We ran r2SCAN+rVV10 on orthorhombic BaSr₂As₄ (barium strontium arsenide) (#43) and found that its maximum phonon frequency is 243 cm^-1, its frequency of the highest longitudinal optical (LO) mode at the Γ point is 243 cm^-1, its first moment of the normalized phonon density of states is 121 cm^-1, its Debye temperature from the first moment of the phonon density of states is 231 K, its maximum phonon gap width Δω_max is 57 cm^-1 and its energy of zero-point lattice vibrations is 22.4 meV atom⁻¹.
When triclinic Bi₂FePd₃O₈ (bismuth iron palladium oxide) (#2) is calculated with r2SCAN+U (remark: may be too low, without LO-TO splitting), the maximum phonon frequency is 651 cm^-1.
When orthorhombic MgBeTe₂ (magnesium beryllium telluride) (#31) is calculated with r2SCAN+rVV10, the maximum phonon frequency is 475 cm^-1, the frequency of the highest longitudinal optical (LO) mode at the Γ point is 475 cm^-1, the first moment of the normalized phonon density of states is 213 cm^-1, the Debye temperature from the first moment of the phonon density of states is 408 K, the maximum phonon gap width Δω_max is 101 cm^-1 and the energy of zero-point lattice vibrations is 39.6 meV atom⁻¹.
We ran r²SCAN on β-SiB₃ and found that its maximum phonon frequency is 1081 cm^-1, its first moment of the normalized phonon density of states is 612 cm^-1, its Debye temperature from the first moment of the phonon density of states is 1175 K, its maximum phonon gap width Δω_max is 58 cm^-1, its energy of zero-point lattice vibrations is 113.9 meV atom⁻¹ and its mass-specific isochoric heat capacity at 298 K is 0.866 J g⁻¹ K⁻¹.
When K2Sc2SnS6 (C2/m) is calculated with r2SCAN+rVV10, the maximum phonon frequency is 375 cm^-1, the frequency of the highest longitudinal optical (LO) mode at the Γ point is 375 cm^-1, the first moment of the normalized phonon density of states is 199 cm^-1, the Debye temperature from the first moment of the phonon density of states is 382 K, the maximum phonon gap width Δω_max is 0 cm^-1 and the energy of zero-point lattice vibrations is 37.0 meV atom⁻¹.
We ran r2SCAN+U on tetragonal Sr₂MnSbO₆ (#87) and found that its maximum phonon frequency is 757 cm^-1, its first moment of the normalized phonon density of states is 320 cm^-1, its Debye temperature from the first moment of the phonon density of states is 614 K, its maximum phonon gap width Δω_max is 42 cm^-1, its energy of zero-point lattice vibrations is 59.5 meV atom⁻¹ and its mass-specific isochoric heat capacity at 298 K is 0.446 J g⁻¹ K⁻¹.
When YBS3 (P21/c) is calculated with r²SCAN, the maximum phonon frequency is 901 cm^-1, the frequency of the highest longitudinal optical (LO) mode at the Γ point is 901 cm^-1, the first moment of the normalized phonon density of states is 308 cm^-1, the Debye temperature from the first moment of the phonon density of states is 590 K, the maximum phonon gap width Δω_max is 340 cm^-1 and the energy of zero-point lattice vibrations is 57.2 meV atom⁻¹.
We ran r2SCAN+rVV10 on LuOI (P4/nmm) and found that its maximum phonon frequency is 616 cm^-1, its frequency of the highest longitudinal optical (LO) mode at the Γ point is 567 cm^-1, its first moment of the normalized phonon density of states is 222 cm^-1, its Debye temperature from the first moment of the phonon density of states is 426 K, its maximum phonon gap width Δω_max is 159 cm^-1 and its energy of zero-point lattice vibrations is 41.3 meV atom⁻¹.